At the DFT-HSE06 level, HgAl4As4S in R3m shows an electron effective mass of 0.15 electron masses. According to r2SCAN+rVV10, ordered Zn0.75Cd0.25AlAsO in P1, triclinic has an electron effective mass of 0.16 electron masses. At the HISS level, InGa3P3Sb in R3m shows an electron effective mass of 0.12 electron masses. According to DFT-HSE06, ordered In0.5Ga0.5AsO4 in P-1, triclinic has an electron effective mass of 0.27 electron masses. At the HSE06+D3(BJ) level, CaMgAsCl in R-3m shows an electron effective mass of 0.38 electron masses. According to DFT-r2SCAN, MgScIrSn in F-43m (remark: doubtful) has an electron effective mass of 0.30 electron masses. According to WC, Cs2CdCl2Br2 in I4/mmm, tetragonal has an electron effective mass of 0.47 electron masses. According to MS1, K3Sc2AlSb3H3 in R3 (remark: doubtful) has an electron effective mass of 1.18 electron masses. According to DFT-r2SCAN, Rb2Li2SiO4 in C2/m has an electron effective mass of 0.39 electron masses. According to DFT-PBEsol, Ti2SnO6 in P-31m has an electron effective mass of 0.77 electron masses. According to DFT-r2SCAN, RbCsHgTe in F-43m, cubic has an electron effective mass of 0.35 electron masses. According to DFT-r2SCAN, Na4Au2PSb in Amm2 (remark: doubtful) has an electron effective mass of 0.19 electron masses. According to AK13, KInCl4 in I-4, tetragonal has an electron effective mass of 2.81 electron masses. According to DFT-r2SCAN, ordered In0.2Ga0.8As0.8Sb0.2 in Imm2, orthorhombic has an electron effective mass of 0.03 electron masses. At the SCAN level, NaGaGeSe2S2 in C2 shows an electron effective mass of 0.42 electron masses. At the DFT-PBEsol level, CdHg2Zn2S5 in R3m shows an electron effective mass of 0.07 electron masses. According to DFT-r2SCAN, Y4TeSe3F4 in Cm, monoclinic (remark: doubtful) has an electron effective mass of 0.54 electron masses. According to rMS-RPBEl, LiCa2SbO in P4/mmm, tetragonal has an electron effective mass of 0.17 electron masses. According to HISS, Ag2MgGeSe2Te2 in C2, monoclinic has an electron effective mass of 0.16 electron masses. At the DFT-r2SCAN level, Sc7InN8 in P4/mmm shows an electron effective mass of 0.26 electron masses. According to r2SCAN+D3(BJ), ordered AlP0.6As0.4 in Imm2, orthorhombic (remark: doubtful) has an electron effective mass of 0.33 electron masses. According to r2SCAN+D3(BJ), Th3Te3H3IBr2 in Cm, monoclinic (remark: doubtful: two programs disagree under rVV10) has an electron effective mass of 1.40 electron masses. According to r2SCAN+D3(BJ), ordered Ba0.5Ca0.5I0.25Br1.75 in Cm, monoclinic (remark: doubtful) has an electron effective mass of 0.66 electron masses. According to GAM, BiSbSSe2 in Cm has an electron effective mass of 0.20 electron masses.